DFT results

Compound  System  Theory  Remark  Result
N at the Σ9 (114)[1-10] symmetric tilt grain boundary in fcc Cu  most stable interstitial site, one solute atom per 1.08 nm²  DFT-r2SCAN  this method missed its lab check  solute segregation energy, referenced to an interstitial site in bulk Cu (negative values favour segregation) -0.54 eV
O at the Cu(111)/TaN(0001) coincidence interface with Ta-terminated WC-type TaN  one solute per 0.66 nm² of interface, lattice-matched at 4:3 surface cells with a 30° twist, mismatch strain of -0.6% and -0.6% taken up by TaN  RPBE  not checked against measurements; an idealized interface, with no sites tried inside the TaN  energy change on moving the solute from an interstitial site in bulk Cu to the most stable segregation site -2.71 eV
B at the Cu/TiN coincidence phase boundary with (111) planes facing each other and N-terminated TiN  ground-state interstitial site, one solute per 0.66 nm² of interface, 4:3 surface-cell match, rotation angle 30°, TiN under -2.4% and -2.4% in-plane strain  DFT-r2SCAN  not checked against measurements; an idealized interface, with no sites tried inside the TiN  solute segregation energy, referenced to an interstitial site in bulk Cu (negative values favour segregation) -1.19 eV
C at the coincidence interface of Cu(111) with C-terminated 3C-SiC(-1-1-1)  one solute atom per 0.72 nm², matched at 13:9 surface cells, rotated by 13.9°, SiC strained by -1.4% and -1.4%  DFT-PBEsol  not checked against measurements; an idealized interface, with no sites tried inside the SiC  energy change on moving the solute from an interstitial site in bulk Cu to the most stable segregation site -0.15 eV